Calculated properties

[anisotropic Eliashberg theory in r2SCAN] Na3BaTa4O12 (Im-3): superconducting temperature by anisotropic Eliashberg theory in r2SCAN = 0.0 K
[anisotropic Eliashberg theory in r2SCAN] CaLa2Si2S2 (R-3m): superconducting temperature by anisotropic Eliashberg theory in r2SCAN = 1.4 K